1. RbKFe2S4 (space group C2): r2SCAN+rVV10 volume 25.1 Å³ per atom
2. LiNbSeS (space group P-3m1): r2SCAN volume 17.0 Å³ per atom
3. Ni3AgZn4 (space group R-3m): r2SCAN volume 12.6 Å³ per atom
4. Yb2MgOsO6 (space group R-3): r2SCAN volume 11.6 Å³ per atom